A surface Ir atom (bonded to 9 Ir, and to Cl of the adsorbate; 0.1 Å above the adsorbate-free surface's top heavy atom; one of 2 alike) beside intact adsorbed TaCl5 on clean Ir(111) (surface coverage 0.98 nm⁻²) was studied in PBEsol ΔSCF on r2SCAN+rVV10 geometries (remark: its lab check passed, but had no case like this), where its Ir 4f7/2 BE (vs. EF, one-point calibration to experiment) equals 60.62 eV and its Ir 4f7/2 binding energy shift relative to the substrate peak equals -0.19 eV.